DFT results

Rb2GeClIBr2 [#71] by DFT (r2SCAN) (remark: doubtful: the cell and its end members may not have kept one structure) => Rb2GeClBr3–Rb2GeClI3 mixing energy (Immm endmembers as reference) 30.18 meV per atom